With r2SCAN, we obtain for Ca8Rh(1 1 1) (#225) (d_slab = 6.4 Å) a specific surface energy of 0.4 J/m^2. Calculations on BaCaSn(0 1 0) (#62) (d_slab = 10.5 Å) with MACE-MPA-0 (machine-learned potential) yield a specific surface energy of 0.5 J/m^2. With LDA, we obtain for LaSb(1 1 0) (#123) (d_slab = 17.5 Å) (remark: doubtful: it includes the strain energy of another functional's geometry) a specific surface energy of 0.9 J/m^2. Calculations on the (010) surface of La3PAs2 (Immm) (12.1 Å film) with WC (remark: doubtful: it includes the strain energy of another functional's geometry) yield a specific surface energy of 0.7 J/m^2.